First-principles data

* NaSbSe2 (C2/c, no. 15), carriers: both: HSE06 hybrid DFT HSE06 hole effective mass along the lightest direction 0.19 m_e, HSE06-calculated hole mass mh along the highest-mass direction 0.76 m_e, assured HSE06 hole DOS effective mass 0.31 m_e, HSE06 hole complexity factor 1.2, assured hole Fermi surface complexity factor (HSE06) 1.2, minimum vertical separation between the two highest valence bands near the VBM (HSE06) 0.74 eV
* BeGa2S4 (I-4, no. 82), carriers: holes: HSE06 hybrid DFT HSE06 hole effective mass along the lightest direction 0.80 m_e, HSE06-calculated hole mass mh along the highest-mass direction 1.07 m_e, assured HSE06 hole DOS effective mass 1.29 m_e, HSE06 hole complexity factor 1.8, assured hole Fermi surface complexity factor (HSE06) 1.8, minimum vertical separation between the two highest valence bands near the VBM (HSE06) 0.04 eV
* zinc silicon diarsenide (ZnSiAs2) (Pmc21, no. 26), carriers: holes: HSE06 hybrid DFT HSE06 hole effective mass along the lightest direction 0.14 m_e, HSE06-calculated hole mass mh along the highest-mass direction 0.93 m_e, assured HSE06 hole DOS effective mass 0.43 m_e, HSE06 hole complexity factor 1.6, assured hole Fermi surface complexity factor (HSE06) 1.6, minimum vertical separation between the two highest valence bands near the VBM (HSE06) 0.35 eV